* Hf2CS (space group R3m): HSE06 (remark: doubtful: it includes the strain energy of another functional's geometry) enthalpy of formation -1.46 eV/atom